Computed values

F-terminated amorphous HfO$_2$ (6.7 F nm⁻²), reaction C4H9S* → C4H8 + S* + H* at a full inhibitor layer of butanethiol (bound by BuSH + F* → C4H9S* + HF; 4.2 per nm²), lateral cell area: 1.19 nm² by r2SCAN+rVV10 (remark: this method missed its lab check on layers' densities and losses; one patch of a glass that a learned potential made; the slab has a lower form) => activation energy (E$_{act}$) 2.31 eV, reaction energy to the adsorbed products 1.21 eV, reaction energy ΔE, products fully separated 1.72 eV, byproduct desorption energy, E$_{des}$ 0.51 eV
clean TiN (100) facet, reaction [C4H10Si]H* + Ru(EtCp)2 → [C4H10Si]Ru(EtCp)* + EtCpH (Ru(EtCp)2 = bis(ethylcyclopentadienyl)ruthenium) at a full inhibitor layer of butylsilane (bound by SiH3(nBu) → SiC4H11* + ½ H2; 5.6 per nm²), less one molecule per cell,, lateral cell area: 1.78 nm² by rev-vdW-DF2//r2SCAN+rVV10 (remark: not checked against measurements; from a constrained structure, not a true saddle; other bonds change too) => TS energy relative to separated reactants 5.28 eV, activation energy E$_a$ referenced to the adsorbed state 5.84 eV
SiO$_2$(101) (α-cristobalite, 4.9 single SiOH/nm²), reaction O-H* + Mo(PhEt)2 → O-Mo(PhEt)(PhEt·H)* (Mo(PhEt)2 = bis(ethylbenzene)molybdenum), lateral cell area: 1.63 nm² by r2SCAN+rVV10 (remark: this method missed its lab check on barriers; a lower path may exist) => activation energy E$_a$ referenced to the adsorbed state 1.40 eV, TS energy relative to separated reactants 0.38 eV
bare W(110) surface, reaction C4H11O3Si* + H2 → Si(nBu)(OH)3 + H* at a full inhibitor layer of butyltrihydroxysilane (bound by Si(nBu)(OH)3 → SiC4H11O3* + ½ H2; 5.4 per nm²), 1.48 nm² surface unit cell, gas-phase pressure of 10 Pa by transition-state theory on optB88-vdW//r2SCAN+rVV10 (remark: r2SCAN+rVV10 missed its lab check on layers' densities and losses; may be too slow, as its settled product isn't used) => E$_A$ (Arrhenius) for volatile product desorption at 250 °C 1.33 eV, log10 of the rate coefficient for desorption of the gaseous product in s⁻¹ at 250 °C 9.5